{"compound": "NiLa5Te2", "space_group": "#55", "method": "r²SCAN", "average spin moment ms per Ni site including the moments it induces [μ_B]": 1.62}
{"compound": "LaAuZnGa2", "space_group": "I-4m2", "method": "r²SCAN", "maximum ρλ over the transport axes [×10⁻¹⁶ Ω m²]": 15.5}
{"compound": "Rb3CrO8", "space_group": "#121", "method": "r²SCAN", "Cr local moment [μ_B]": 1.05}
{"compound": "AgPd5Ca6", "space_group": "#65", "method": "r²SCAN", "atomic volume [Å³ per atom]": 22.0}
{"compound": "TbCmV2O8", "space_group": "#119", "method": "r²SCAN shifted to the HSE06 gap", "n⊥c (λ = 589 nm)": 2.03, "index of refraction along c at a wavelength of 589 nm": 2.19}
{"compound": "Zn4Cu3Ir", "space_group": "#51", "method": "r²SCAN", "computed electronic band gap Eg with SOC included [eV]": 0.00}
{"compound": "potassium zinc phosphate (KZnPO4)", "space_group": "#33", "method": "r²SCAN", "ΔHf [eV atom⁻¹]": -2.31}
{"compound": "trilithium heptaphosphide (Li3P7)", "space_group": "#19", "method": "r²SCAN", "mean Bader effective charge QB of Li [e]": 0.89, "mean Bader effective charge QB of P [e]": -0.38}
{"compound": "NiYSi", "space_group": "#62", "method": "r²SCAN", "remark": "metallic, and in good metals electrons carry most of the heat", "electronic thermal conductivity from the Wiedemann–Franz law at 300 K [W m⁻¹ K⁻¹]": 17, "B/G": 1.76, "speed of longitudinal sound waves [km/s]": 5.97, "transverse elastic wave velocity vt [km/s]": 3.40, "average elastic wave velocity vm [km/s]": 3.77, "Debye temperature [K]": 437, "minimum lattice contribution to the thermal conductivity [W m⁻¹ K⁻¹]": 1.1}
{"compound": "GaNiMn6N2", "space_group": "#225", "method": "r²SCAN+SOC", "Mn orbital magnetic moment (spin quantization axis along a) [μ_B]": 0.005, "Ni orbital magnetic moment (spin quantization axis along a) [μ_B]": 0.061, "N orbital magnetic moment (spin quantization axis along a) [μ_B]": -0.002}
{"compound": "FeHf2", "space_group": "#227", "method": "r²SCAN", "electronic density of states N(EF) with SO coupling [per eV per atom]": 0.66, "atomization energy per atom with SOC [eV atom⁻¹]": 5.61}
{"compound": "Cu3SbS4", "space_group": "#215", "method": "r²SCAN", "free-carrier plasma energy without interband screening [eV]": 1.88, "absorptance averaged over the solar spectrum in the opaque limit [%]": 71, "daylight transmittance of a 10 nm film [%]": 58, "average interband dielectric loss factor ε″ over the 800–2500 nm band": 9.7}
{"compound": "Al4CuCa2Ge2", "space_group": "#139", "method": "r²SCAN", "real part of the dielectric constant at a wavelength of 633 nm": 15, "ε2 at 633 nm": 19}
{"compound": "ZnAg3Na3F8", "space_group": "#166", "method": "r²SCAN", "ΔHf [eV atom⁻¹]": -2.15}
{"compound": "SnBaAs", "space_group": "#129", "method": "r²SCAN+rVV10", "principal component of the electric field gradient at the arsenic site [×10²¹ V/m²]": 15.8, "arsenic electric field gradient (EFG) asymmetry parameter": 0.00, "magnitude of the As quadrupole coupling constant [MHz]": 118, "highest NQR transition frequency for As [MHz]": 59.2}
{"compound": "Ba3YTc2O9", "space_group": "P63/mmc", "method": "r²SCAN", "average Bader volume per Ba atom [Å3]": 22.8, "average Bader volume per Y atom [Å3]": 11.8, "average Bader volume per Tc atom [Å3]": 9.7, "average Bader volume per O atom [Å3]": 13.3}